hafnium zirconate (Pc, no. 7), vacant oxygen site, polar orthorhombic phase, Hf and Zr in alternate (001) planes, charge -1, spin 1/2, on the O site with 2 Hf and 2 Zr at a mean 2.19 Å, about C1 symmetry, nucleus: Zr with 6 O at 2.10 to 2.42 Å, with the most spin; HSE06 (remark: hardly checked against measurements for such a metal; much of the isotropic part may be the PAW potential's error; the isotropic part is numerically unsure by about 3 MHz; the orbital term is left out, and may be large; the isotropic part lacks core polarization); principal ⁹¹Zr hyperfine value (smallest in size) 22.5 MHz; principal ⁹¹Zr hyperfine value (middle in size) 35.5 MHz; principal ⁹¹Zr hyperfine value (largest in size) 51.3 MHz
AlMe2(OiPr) adsorbed on bare W(110), coverage 0.88 per nm², reacted: split into AlC4H10O (on W) and CH3 (on W), 1 Al-C bond opened; r²SCAN+rVV10 (remark: this method missed its lab check; counts from the monomer, though the vapour can be largely dimers; other products may be lower); reactive adsorption energy from the gas (negative if exothermic) -3.41 eV
cleavage of adsorbed cyclo[CH(SiI₂)CHCHCHCH] into adsorbed cyclopentadienyl and adsorbed SiI₂ on the Si-terminated Mo₃Si(110) surface; harmonic transition-state theory on RPBE//rev-vdW-DF2 (remark: the barrier may be too low, as DFT didn't follow the whole path; the barrier may be far too high, as the path may not begin at the reactant's lowest pose); log10 of the forward rate constant in s⁻¹ (200 °C) 4.0; log10 of the forward rate constant in s⁻¹ (300 °C) 5.7; log10 of the forward rate constant in s⁻¹ (400 °C) 6.9; log10 of the backward rate constant in s⁻¹ (300 °C, per site at unit coverages) 4.4
tetragonal (P42/nmc) ZrO₂ co-doped with 3.12 at.% Sc and 3.12 at.% V (cation basis), 0 GPa, Zr₃₀ScVO₆₄ quasirandom supercell, single configuration; r²SCAN (remark: the same calculation in r2SCAN+rVV10 missed its lab check); mean static permittivity (at fixed strain) 48.1; lowest principal static permittivity (at fixed strain) 19.8; middle principal static permittivity (at fixed strain) 61.0; highest principal static permittivity (at fixed strain) 63.6
4-atom Ti cluster on bare TiN(111), ending in Ti, unreacted with the surface; RPBE (remark: the same calculation in r2SCAN+rVV10 missed its lab check; the slab's magnetism may be an artefact); energy of the heaped or upright form less the flat-lying form 1.87 eV
gaseous Ru(OH)2, name: dihydroxoruthenium; PBE0-D3(BJ)//ωB97X-D3(BJ) (remark: not checked against measurements); vertical ionization energy 9.05 eV; vertical electron affinity 1.24 eV; adiabatic electron affinity 1.39 eV; anion vertical detachment energy 1.51 eV
surface dissociation step NCH₂CH₂N* + * → NCH₂CHN* + H* on Al/Ni-terminated NiAl(110); harmonic transition-state theory on RPBE//rev-vdW-DF2; log10 of the forward rate constant in s⁻¹ (200 °C) 3.4; log10 of the forward rate constant in s⁻¹ (300 °C) 5.1; log10 of the forward rate constant in s⁻¹ (400 °C) 6.3; log10 of the backward rate constant in s⁻¹ (300 °C, per site at unit coverages) 8.0
gaseous AlCl2(SH), name: dichloro(sulfanyl)aluminium; ωB97M-V without VV10//ωB97X-D3(BJ); dipole moment 0.98 D
elementary step CHCHCHC* → CHCHC* + CH* on θ-CuAl₂(001) with Al termination; harmonic transition-state theory on rev-vdW-DF2 (remark: this method missed its lab check on barriers); log10 of the forward rate constant in s⁻¹ (200 °C) 1.2; log10 of the forward rate constant in s⁻¹ (300 °C) 3.3; log10 of the forward rate constant in s⁻¹ (400 °C) 4.8; log10 of the backward rate constant in s⁻¹ (300 °C, per site at unit coverages) 0.1
reactant complex of the gas-phase reaction HCl + Si(NH2)3 → H + SiCl(NH2)3, doublet; second reactant: a molecular model of a K centre, which is a threefold Si with an unpaired electron; surface modeled: silicon nitride; PW6B95-D3(BJ)//ωB97X-D3(BJ) (remark: not checked against measurements); enthalpy at 298 K relative to the separated reactants -29.3 kJ/mol
molybdenum, substitutional scandium; PBEsol (remark: this method missed its lab check); isotropic principal value of the elastic dipole (positive if it expands the crystal) 4.5 eV
gas-phase DEA channel AlH₂(PH₃) + e⁻ → AlH₂⁻ + PH₃; ωB97M-V//ωB97X-D3(BJ) (remark: not checked against measurements); thermochemical threshold energy at 0 K -0.61 eV
amorphous SiO2 between TiN(001) electrodes with 1.7 more O per nm², Si atom (bonded to 4 O at 1.60 to 1.68 Å; 3.3 Å into the amorphous SiO2 from the electrode's outer plane) in a stack; LAK ΔSCF on r²SCAN geometries (remark: atoms' shifts narrowly missed their lab check; one small model of the interface; the oxide's binding energies are probably too high); core-level Si 2p binding energy (from the Fermi level, calibrated to one measured line) 104.33 eV
amorphous TiO₂ surface bearing 4.1 OH groups per nm², reaction O-H* + HfCl4 → O-HfCl3* + HCl at a full inhibitor layer of acetylacetone (enol) (bound by Hacac + OH* → C5H7O2* + H2O; 2.0 per nm²), less one molecule per cell,, 1.46 nm² surface unit cell, gas-phase pressure of 10 Pa; transition-state theory on r²SCAN+rVV10 (remark: not checked against measurements; one patch of a glass that a learned potential made; with estimated vibrations); Arrhenius activation energy of the reaction from the adsorbed state (250 °C) 0.76 eV; log10 of the prefactor of the reaction from the adsorbed state in s⁻¹ (250 °C) 13.1; log10 of the rate constant of the reaction from the adsorbed state in s⁻¹ (250 °C) 5.7; log10 of the reverse rate constant in s⁻¹ (250 °C) 7.5; Arrhenius activation energy of desorption of the gaseous product (250 °C) 0.41 eV; log10 of the prefactor of desorption of the gaseous product in s⁻¹ (250 °C) 15.8
polar o-phase (Pca21) HfO₂ (100) film with 6 layers of metal ions and vacuum on both sides, polarization along c, H₂O adsorbed on both sides, 1 per side per 25 Å² surface cell; r²SCAN+rVV10 (remark: not checked against measurements; sensitive to the arrangement of H; the k-mesh can miss a band edge); ionisation energy (mean of both faces) 7.09 eV; electron affinity (mean of both faces) 2.20 eV; computed band gap (counting any surface states) 4.89 eV
glassy In₂O₃, O atom (bonded to 4 In; 3.88 Å from the defect) at an O vacancy (charge +2; the missing O was bonded to 3 In; nearest metals In at 2.4 Å, In at 2.6 Å, In at 2.8 Å, In at 3.8 Å and In at 3.9 Å); LAK on r²SCAN geometries (remark: such values missed their lab check; a learned potential made the glass); quadrupole coupling C_Q of ¹⁷O 2.06 MHz
dimerized Si(100)-(2×1) with one terminal Si-H bond per dimer atom, etch step (*Si)2(*SiH)SnH + F2(g) → (*Si)(*SiH)SnHF + *SiF (F2 breaking the Sn-Si back bond; Sn in place of the reacting Si atom), lateral cell size: 1.18 nm²; r²SCAN+rVV10 (remark: its k-points omit Γ, so the gap may be too wide); highest occupied level of the slab (before the step, relative to vacuum) -5.16 eV; lowest unoccupied level of the slab (before the step, relative to vacuum) -3.50 eV; highest occupied level of the slab (after the step, with any gaseous product gone, relative to vacuum) -5.52 eV; lowest unoccupied level of the slab (after the step, with any gaseous product gone, relative to vacuum) -3.68 eV
CH3C(CH3)CH3 adsorbed on Ru/Si-terminated CsCl-type RuSi(110); r²SCAN+rVV10//rev-vdW-DF2 (remark: the same calculation in rev-vdW-DF2 missed its lab check); formation energy (against CH4(g) and H2(g)) 2.59 eV
gas-phase reaction In(NHtBu)3 → In(NH2)(NHtBu)2 + Me2C=CH2; CCSD(T)//PBE0-D3(BJ) (remark: not checked against measurements); reaction enthalpy at 298 K 64.7 kJ/mol
gas-phase dissociation HfCl2(OtBu) → HfCl(OtBu) + Cl; ωB97M-V//ωB97X-D3(BJ) (remark: not checked against measurements; the spin-orbit correction may lower a closed shell slightly too much); bond dissociation energy at 0 K 5.03 eV
gas-phase dissociative ionization e⁻ + SbCl2(NMe2) → SbCl(NMe2)⁺ + Cl + 2 e⁻; PBE0-D3(BJ)//ωB97X-D3(BJ) (remark: not checked against measurements); thermochemical threshold energy at 0 K 10.30 eV
reaction Ti(N(CH3)2)4(g) + 2 SiH3CH3(g) → TiSi2(s) + 4 CH3NCH2(g) + 4 H2(g) + 2 CH4(g); CCSD(T) with measured sublimation enthalpies and rev-vdW-DF2's formation energy of the solid; reaction enthalpy at 298 K 3.33 eV
an isolated pair of neutral S and Kr atoms, lowest electronic state found, relative to the separate atoms; scalar-relativistic PBE0 (remark: not checked against measurements); interaction energy (1.1 Å apart) 77.50 eV; interaction energy (1.2 Å apart) 50.69 eV; interaction energy (1.3 Å apart) 32.87 eV; interaction energy (1.4 Å apart) 21.17 eV; interaction energy (1.5 Å apart) 13.58 eV; interaction energy (1.6 Å apart) 8.681 eV
wurtzite-structure Al₀.₆₇Sc₀.₃₃N with 16.7% of its cation sites occupied by La, (0001) film, 0% epitaxial strain, one Al₂₄Sc₁₆La₈N₄₈ SQS supercell; LDA (remark: not checked against measurements); lattice constant a 3.392 Å; lattice constant c 5.079 Å
conversion of NH* to H* + N* on a δ-Ni₂Si(100) slab terminated by its Ni layer (bulk axes b < a < c); harmonic transition-state theory on RPBE//rev-vdW-DF2; log10 of the forward rate constant in s⁻¹ (200 °C) -2.3; log10 of the forward rate constant in s⁻¹ (300 °C) 0.5; log10 of the forward rate constant in s⁻¹ (400 °C) 2.4; log10 of the backward rate constant in s⁻¹ (300 °C, per site at unit coverages) 5.0
gaseous NbF5(OH2), name: aquapentafluoroniobium; B2GP-PLYP-D3(BJ)//ωB97X-D3(BJ) (remark: not checked against measurements); adiabatic ionization energy (the cation is rearranged) 11.70 eV; vertical electron affinity 0.60 eV; adiabatic electron affinity 1.55 eV; anion vertical detachment energy 2.49 eV
amorphous SiO₂ surface bearing 4.1 OH groups per nm², tricarbonyl(trimethylenemethane)ruthenium adsorbed on a full inhibitor layer of 1,2,4-triazole (bound by triazole + OH* → C2H2N3* + H2O; 3.4 per nm²), 1.45 nm² surface unit cell, gas-phase pressure of 10 Pa; transition-state theory on optB88-vdW//r²SCAN+rVV10 (remark: not checked against measurements; one patch of a glass that a learned potential made; the slab has a lower form; with estimated vibrations); log10 of the equilibrium fractional coverage by the intact molecule, ignoring reactions (250 °C) -7.1
gas-phase reaction GaH2Et → GaH + C2H6; PBE0-D3(BJ); magnitude of the transition state's imaginary frequency 854 cm-1; Ga-H distance in the transition state (breaking bond) 1.557 Å; Ga-C distance in the transition state (breaking bond) 2.382 Å; C-H distance in the transition state (forming bond) 1.932 Å
reaction of aqueous Sb(OH)₃ with C₂H₅NO₂ to form Sb(C₂H₄NO₂)(OH)₂(H₂O), ligand, in any protonation state: glycinate; r²SCAN-D4/SMD//B3LYP-D4 with 12 explicit outer waters (remark: not checked against measurements, and ωB97M-V/SMD's mean absolute error on binding constants is 1.8 log units; a species may have a lower form); log10 of the equilibrium constant at 25 °C -5.4
bare cubic TaN(100), distorted, C atom (bonded to 2 H, O and C) of intact adsorbed EtOH, coverage 0.65 per nm²; RPBE ΔSCF on r²SCAN+rVV10 geometries (remark: its lab check passed, but had no case like this; the thin slab distorts; the surface is metastable, as it has a lower form; the slab is probably too thin, so it may be 0.4 eV off; the hole is probably overscreened in this small cell); core-level C 1s binding energy (from the Fermi level, calibrated to one measured line) 287.75 eV
loss of one Cl atom from adsorbed Al(C₂H₅)Cl to the surface, forming Al(C₂H₅)* and Cl*, on Al-terminated RuAl(100); r²SCAN+rVV10//rev-vdW-DF2 (remark: this method puts whole depositions too far uphill); reaction energy (each species adsorbed separately) 0.63 eV
one Ir atom on suspended single-layer 1H-MoSe₂ with one O substituting for Se on the upper side, binding site reached from above, in-plane periodic sheet, 81 atoms per cell excluding the adatom; r²SCAN+rVV10; highest filled level relative to the vacuum (on the atom's side) -5.20 eV; lowest empty level relative to the vacuum (on the atom's side) -4.51 eV